Computed values

splitting of chemisorbed Ru(OH) into a ruthenium adatom and adsorbed OH on Ru(10-11) by harmonic transition-state theory on rev-vdW-DF2 (remark: this method missed its lab check on barriers) → log10 of the forward rate constant in s⁻¹ at 200 °C 3.3, log10 of the forward rate constant in s⁻¹ at 300 °C 4.7, log10 of the forward rate constant in s⁻¹ at 400 °C 5.7, log10 of the reverse rate coefficient in s⁻¹ per surface site at 300 °C, for unit coverages of the reacting species 7.5
conversion of ZnCl* + H* to Zn* + HCl* over the rhodium (111) surface by harmonic transition-state theory on r2SCAN+rVV10//rev-vdW-DF2 (remark: the same calculation in rev-vdW-DF2 missed its lab check on barriers; no saddle, and the path may rise further; the slab's lower magnetic state isn't used) → log10 of the forward rate constant in site⁻¹ s⁻¹ at 200 °C and unit coverages -2.4, log10 of the forward rate constant in site⁻¹ s⁻¹ at 300 °C and unit coverages 0.4, log10 of the forward rate constant in site⁻¹ s⁻¹ at 400 °C and unit coverages 2.4, log10 of the reverse rate coefficient in s⁻¹ per surface site at 300 °C, for unit coverages of the reacting species 12.7
the reaction NH3* → NH2* + H* on Mo(110) precovered with 1.7 (CH3)3CN per nm², 1.75 nm² cell by harmonic transition-state theory on optB88-vdW//rev-vdW-DF2 (remark: the same calculation in rev-vdW-DF2 missed its lab check on clean surfaces' barriers) → log10 of the forward rate constant in s⁻¹ at 200 °C 6.1, log10 of the forward rate constant in s⁻¹ at 300 °C 7.1, log10 of the forward rate constant in s⁻¹ at 400 °C 7.9, log10 of the reverse rate coefficient in s⁻¹ per surface site at 300 °C, for unit coverages of the reacting species -1.5
the reaction Ir(cod)(Cp)* → Ir(cod)* + (Cp)* on Ir(211), cod: 1,5-cyclooctadiene by harmonic transition-state theory on r2SCAN+rVV10//rev-vdW-DF2 (remark: the same calculation in rev-vdW-DF2 missed its lab check on barriers; the path may rise further; only an estimate, as no saddle converged) → log10 of the forward rate constant in s⁻¹ at 200 °C 6.3, log10 of the forward rate constant in s⁻¹ at 300 °C 7.3, log10 of the forward rate constant in s⁻¹ at 400 °C 8.1, log10 of the reverse rate coefficient in s⁻¹ per surface site at 300 °C, for unit coverages of the reacting species -28.2, log10 of the reaction probability per incident gas molecule at 300 °C 0.0